crystal & method & shortest ruthenium-ruthenium bond from adsorbate to surface [Å] & minimum bond length from adsorbed-species oxygen to surface ruthenium [Å] & max. Ru-O bond length (adsorbate) [Å] \\
\hline
RuO3 adsorbed on Ru(10-11) & rev-vdW-DF2 & 2.45 & 2.02 & 2.02 \\